| Crystal | Symmetry | Case | Functional | Remark | Result | measured |
|---|---|---|---|---|---|---|
| NdCo2Si3 | No. 139 | - | GGA-PBE | - | lattice constant a 3.976 Å; lattice constant c 23.95 Å | - |
| LaF3 | P-3m1 | at 12 GPa | GGA-PBEsol | without LO-TO splitting | top optical phonon 450 cm-1 | - |
| Tl$_{2}$As$_{2}$SnS$_{6}$ | P$\bar{3}$, #147 | - | PET-MAD-S 1.6 (machine-learned potential) | - | bulk modulus 30 GPa | - |
| GaAlAs2 | F-43m | - | GGA-PBEsol | doubtful: it includes the strain energy of another functional's geometry | energy relative to the R3m order 0.017 meV/atom | - |
| WMoSe$_{4}$ | Pmma, #51 | -0.5% (001) biaxial strain | PBE+D3(BJ) | without LO-TO splitting | top optical phonon 340 cm-1 | - |
| Mg$_{3}$NiSi$_{2}$O$_{8}$ | Pmc2$_{1}$, #26 | - | rigid-ion Morse (force field) | - | shear modulus (Hill average) 62.72 GPa; Young's modulus (Hill average) 161.4 GPa; Poisson's ratio (Hill average) 0.287; longitudinal speed of sound in a polycrystal 7.668 km/s; transverse speed of sound in a polycrystal 4.194 km/s; elastic Debye temperature 635.8 K | - |
| PbGdV2O5 | No. 123 | - | GGA-PBEsol | doubtful | volume 12 Å³/atom | - |
| Fe$_{2}$PtCo | Pmmm, #47 | - | GGA-PBEsol | - | volume 12 Å³/atom | - |
| zinc-blende AlP | - | - | HSE06@PBE | - | calculated smallest direct gap 3.960 eV | smallest direct gap 3.6 eV (298 K, at zone centre) |
| ScInN$_{2}$ | P4/mmm, #123 | uniaxial strain ε = -3% along [110] | r²SCAN | - | energy relative to the unstrained cell 10.49 meV/atom; uniaxial stress, positive in tension -9.476 GPa | - |
| NbHfSiGe | Pmmm, #47 | - | PET-MAD-S 1.6 (machine-learned potential) | - | volume 17 Å³/atom | - |
| Ta$_{3}$AlC$_{2}$ MAX phase | - | +2% (0001) biaxial strain | RPBE | - | density of states within about 0.4 eV of the Fermi level 0.266 states/eV per atom | - |
| WSSe | - | two-dimensional (2D) nanosheet, biaxial strain ε$_{∥}$ = -2% | GFN1-xTB (tight binding) | - | mean electron mass 0.69 m_e | - |
| MnFePd$_{3}$Ni$_{3}$ | P$\bar{4}$m2, #115 | uniaxial strain ε = +1% along [110] | GGA-PBE | - | density of states within about 0.2 eV of the Fermi level 0.688 states/eV per atom; spin polarisation near the Fermi level -55.09 %; largest spin moment on one atom 3.606 μB; energy relative to the unstrained cell 0.894 meV/atom; uniaxial stress, positive in tension 2.086 GPa | - |
| LaPb$_{3}$ | Pm$\bar{3}$m, #221 | constrained to the LaSn$_{3}$ lattice | GGA-PBEsol | doubtful | density of states within about 0.2 eV of the Fermi level 0.602 states/eV per atom; mean Fermi velocity 5.481 10⁵ m/s | - |
| AlGa$_{3}$P$_{4}$ | P$\bar{4}$3m, #215 | - | LDA | - | density 3.777 g/cm³; mean distance to the nearest neighbour 2.342 Å; lattice constant a 5.410 Å; mean distance from the Ga site to its 4 nearest neighbours 2.341 Å | - |
| KTlAl$_{2}$F$_{8}$ | Cmmm, #65 | - | r²SCAN | - | calculated band gap 5.6 eV | - |
| CsBe$_{2}$BO$_{3}$F$_{2}$ | R32, #155 | - | GLLB-SC | - | hole mass (harmonic mean over directions) 2.116 m_e | - |
| ZrCrN2 | P4/mmm | - | GGA-PBEsol | - | volume 11 Å³/atom | - |
| L10 TiGa | - | uniaxial strain ε = +2.4% along [001] | r²SCAN | - | volume 16 Å³/atom | - |
| LuScAl$_{2}$O$_{6}$ | Fm$\bar{3}$m, #225 | - | r²SCAN | - | energy of formation -3.2 eV/atom | - |
| Mg$_{4}$CdPdAs$_{4}$ | Pm, #6 | - | MACE-MPA-0 (machine-learned potential) | - | volume 21 Å³/atom | - |
| Ti$_{2}$SnGeO$_{8}$ | Cmm2, #35 | - | HSE06 | - | calculated smallest direct gap 3.299 eV | - |
| KYGa2Sb2 | Pmm2 | at 3 GPa | r²SCAN | - | calculated band gap 0.0 eV | - |